{"formula": "triclinic Ba₂Cu₂NiF₁₂", "sg": "P-1", "xc": "r²SCAN+U", "formation energy [eV atom⁻¹]": -2.70}